Calculated properties

Task: estimate the r2SCAN meta-GGA result for a Zn atom (bonded to 5 O; 3.10 Å from the defect) at an O vacancy (charge +2; the missing O was bonded to 1 In, 1 Ga and 1 Zn; nearest metals Zn at 2.4 Å, In at 2.5 Å, Ga at 2.8 Å, Zn at 3.1 Å and Zn at 3.3 Å) in a-In–Ga–Zn–O with cation ratio In:Ga:Zn = 1:3:2 (remark: such values missed their lab check; a learned potential made the glass).
Answer: ⁶⁷Zn quadrupole coupling C_Q (eQV_zz/h) 23.7 MHz and EFG asymmetry parameter η 0.51

Task: estimate the HSE06 on r²SCAN geometries result for a Zn atom (bonded to 5 O; 3.74 Å from the defect) at an O vacancy (charge 0; the missing O was bonded to 3 In and 1 Zn; nearest metals Zn at 1.8 Å, In at 2.0 Å, In at 2.5 Å, In at 2.7 Å and Zn at 2.8 Å) in amorphous In-Zn oxide (In:Zn = 1:1) (remark: such values missed their lab check; a learned potential made the glass).
Answer: ⁶⁷Zn quadrupole coupling C_Q (eQV_zz/h) 17.9 MHz